DFT results

## reaction Ir(acac)(CO)* → Ir(acac)* + CO* on Al/Ir-terminated IrAl(110), acac: acetylacetonate
rev-vdW-DF2 results
remark: the barrier may be far too high, as the path may not begin at the reactant's lowest pose
length of the breaking Ir-C bond in the transition state: 2.73 angstrom
transition-state imaginary-mode wavenumber with immobile slab atoms, sign dropped: 42 cm-1
net Bader charge of the adsorbate at the transition state: -1.14 e
ΔZPE‡ (forward): 0.03 eV

## the reaction Ir(Cp)* → Ir* + (Cp)* on Ir(111) precovered with 5.8 O per nm², 1.03 nm² cell
rev-vdW-DF2 results
remark: DFT didn't follow the whole path
length of the breaking Ir-C bond in the transition state: 3.11 angstrom
transition-state imaginary-mode wavenumber with immobile slab atoms, sign dropped: 34 cm-1
net Bader charge of the adsorbate at the transition state: -0.03 e
ΔZPE‡ (forward): -0.02 eV